Calculated properties

RPBE//rev-vdW-DF2 run on Ru(cyclo[CH2CHCHCHCHCH]) adsorbed on the Ru(10-15) surface pre-covered with O at 11.8 atoms per square nanometre, supercell area of 1.35 nm² (remark: the same calculation in rev-vdW-DF2 missed its lab check on clean surfaces; the layer rearranges into a higher form than its reference, and a lower one may exist; an adsorbate's ring lies on the surface, and has nearly left its metal; the search may have missed a lower arrangement of the layer; it binds differently on the clean surface) finished: change in adsorption energy from the clean surface (positive if weaker) = 1.95 eV
r2SCAN+rVV10//rev-vdW-DF2 run on CH3OH on C6H6/Mo(110) at a precoverage of 1.7 C6H6/nm², supercell area of 1.75 nm² (remark: the same calculation in rev-vdW-DF2 missed its lab check on clean surfaces; the clean surface's cell may differ in width) finished: change in adsorption energy from the clean surface (positive if weaker) = 0.11 eV
r2SCAN+rVV10//rev-vdW-DF2 run on atomic H adsorbed on Ir(111) precovered with 5.0 CH3C per nm², 1.61 nm² cell (remark: the same calculation in rev-vdW-DF2 missed its lab check on clean surfaces; the clean surface's cell may differ in width) finished: change in adsorption energy from the clean surface (positive if weaker) = 0.06 eV
rev-vdW-DF2 run on NH2 adsorbed on Rh(211) precovered with 1.7 (EtCp) per nm², 1.78 nm² cell (remark: this method missed its lab check on clean surfaces; the clean surface's cell may differ in width) finished: change in adsorption energy from the clean surface (positive if weaker) = 0.09 eV
rev-vdW-DF2 run on HI on Al/Rh-terminated RhAl(110) with 4.9 preadsorbed I atoms/nm², supercell area of 1.01 nm² (remark: this method missed its lab check on clean surfaces; an adsorbed state may be short-lived; it binds differently on the clean surface) finished: change in adsorption energy from the clean surface (positive if weaker) = 0.35 eV
RPBE//rev-vdW-DF2 run on TaI5 adsorbed on Si-terminated TaSi2(10-12) precovered with 3.9 N(CH3)2 per nm², 1.53 nm² cell (remark: the same calculation in rev-vdW-DF2 missed its lab check on clean surfaces; an adsorbed state may be short-lived; it may split as it lands; it binds differently on the clean surface) finished: change in adsorption energy from the clean surface (positive if weaker) = 0.86 eV
rev-vdW-DF2 run on SiH3Cl adsorbed on a silicon-terminated NbSi2(10-12) slab precovered with 6.5 bromine atoms per nm², supercell area of 1.53 nm² (remark: this method missed its lab check on clean surfaces; the surface itself rearranges; an adsorbed state may be short-lived; it binds differently on the clean surface) finished: change in adsorption energy from the clean surface (positive if weaker) = 0.71 eV
r2SCAN+rVV10//rev-vdW-DF2 run on Co(acac)2 adsorbed on Si-terminated CoSi2(111) precovered with 4.7 I per nm², 1.49 nm² cell, acac: acetylacetonate (remark: the same calculation in rev-vdW-DF2 missed its lab check on clean surfaces; may be bound too weakly, as this method favours another spin; it binds differently on the clean surface) finished: change in adsorption energy from the clean surface (positive if weaker) = 1.35 eV
rev-vdW-DF2 run on SiH2I/IrSi(011) (b < a < c setting, Si-terminated) with 7.6 Si/nm² preadsorbed, supercell area of 1.57 nm² (remark: this method missed its lab check on clean surfaces; an adsorbed state may be short-lived) finished: change in adsorption energy from the clean surface (positive if weaker) = 1.00 eV
optB88-vdW//rev-vdW-DF2 run on AlH(CH3) adsorbed on Al/Ni-terminated NiAl(110) precovered with 1.2 iPr-dad per nm², 1.64 nm² cell, iPr-dad: 1,4-diisopropyl-1,4-diazabutadiene (remark: the same calculation in rev-vdW-DF2 missed its lab check on clean surfaces; the clean surface's cell may differ in width) finished: change in adsorption energy from the clean surface (positive if weaker) = -0.04 eV
r2SCAN+rVV10//rev-vdW-DF2 run on adsorbed CoCl on CoAl(110) (mixed Al/Co termination, CH3CH(CH2)CH3 precoverage 3.3 nm⁻²), supercell area of 0.91 nm² (remark: the same calculation in rev-vdW-DF2 missed its lab check on clean surfaces; the energy of spin polarization is rev-vdW-DF2's; the program warned about an electronic state; the slab's lower magnetic state isn't used) finished: change in adsorption energy from the clean surface (positive if weaker) = -0.40 eV
rev-vdW-DF2 run on SiH3SiHSiH3 on Ni/Si-terminated NiSi(111) with 0.6 iPr-dad nm⁻² preadsorbed, 1.54 nm² cell, iPr-dad: 1,4-diisopropyl-1,4-diazabutadiene (remark: this method missed its lab check on clean surfaces; the clean surface's cell may differ in width) finished: change in adsorption energy from the clean surface (positive if weaker) = -0.04 eV
r2SCAN+rVV10//rev-vdW-DF2 run on Mo((CH3)3CN)2(N(CH3)2)2 adsorbed on Si-terminated tetragonal MoSi2(112) precovered with 4.8 Cl per nm², 1.65 nm² cell (remark: the same calculation in rev-vdW-DF2 missed its lab check on clean surfaces; the surface itself rearranges; the layer rearranges into a higher form than its reference, and a lower one may exist; it binds differently on the clean surface) finished: change in adsorption energy from the clean surface (positive if weaker) = 1.18 eV
optB88-vdW//rev-vdW-DF2 run on MoCl5* on Si-terminated Mo3Si(110) precovered by CH3* at 5.9 nm⁻², supercell area of 1.35 nm² (remark: the same calculation in rev-vdW-DF2 missed its lab check on clean surfaces; the layer rearranges into a higher form than its reference, and a lower one may exist; it may split as it lands) finished: change in adsorption energy from the clean surface (positive if weaker) = 1.32 eV
RPBE//rev-vdW-DF2 run on atomic H adsorbed on Al-terminated θ-CuAl2(001) precovered with 16.4 H per nm², supercell area of 1.83 nm² (remark: the same calculation in rev-vdW-DF2 missed its lab check on clean surfaces; the surface itself rearranges; may include a further rebuilding of the surface; the clean surface's cell may differ in width) finished: change in adsorption energy from the clean surface (positive if weaker) = 0.11 eV
rev-vdW-DF2 run on HCl on Ru/Si-terminated CsCl-type RuSi(110) precovered with 6.2 P atoms per square nanometre, supercell area of 0.97 nm² (remark: this method missed its lab check on clean surfaces; it binds differently on the clean surface) finished: change in adsorption energy from the clean surface (positive if weaker) = -0.02 eV
optB88-vdW//rev-vdW-DF2 run on Al(C2H5)3 adsorbed on Al-terminated γ-TiAl(110) precovered with 2.9 CH3CH(CH3)O per nm², 1.37 nm² cell (remark: the same calculation in rev-vdW-DF2 missed its lab check on clean surfaces; it may split as it lands; an adsorbed state may be short-lived; it binds differently on the clean surface) finished: change in adsorption energy from the clean surface (positive if weaker) = -0.13 eV
rev-vdW-DF2 run on AlH(CH3) on Al/Ir-terminated IrAl(110) with 9.8 preadsorbed F atoms/nm², supercell area of 1.02 nm² (remark: this method missed its lab check on clean surfaces; the surface itself rearranges; the layer rearranges into a higher form than its reference, and a lower one may exist; a bond is so stretched that an adsorbate may be little more than its pieces; the layer has a lower arrangement that the search missed; the search may have missed a lower arrangement of the layer; may include a further rebuilding of the surface) finished: change in adsorption energy from the clean surface (positive if weaker) = -1.31 eV
optB88-vdW//rev-vdW-DF2 run on SiHI3 on δ-Ni2Si(100) in the b < a < c setting, Ni-terminated, precovered with Si (15.3 nm⁻²), supercell area of 1.05 nm² (remark: the same calculation in rev-vdW-DF2 missed its lab check on clean surfaces; an adsorbed state may be short-lived; it may split as it lands; the clean surface was searched harder than the layer; it binds differently on the clean surface) finished: change in adsorption energy from the clean surface (positive if weaker) = 1.42 eV
r2SCAN+rVV10//rev-vdW-DF2 run on RhCl(CO)* on Si-terminated RhSi(011) (MnP prototype, b < a < c) at a preadsorbed Cl coverage of 3.8 nm⁻², supercell area of 1.58 nm² (remark: the same calculation in rev-vdW-DF2 missed its lab check on clean surfaces; an adsorbed state may be short-lived) finished: change in adsorption energy from the clean surface (positive if weaker) = 0.13 eV
rev-vdW-DF2 run on WCl6_ad on the Si termination of tetragonal WSi2(112) already bearing H adatoms at an areal density of 7.2 nm⁻², supercell area of 1.24 nm² (remark: this method missed its lab check on clean surfaces; the layer rearranges into a higher form than its reference, and a lower one may exist; a ligand has nearly left the adsorbed molecule; an adsorbed state may be short-lived) finished: change in adsorption energy from the clean surface (positive if weaker) = 0.35 eV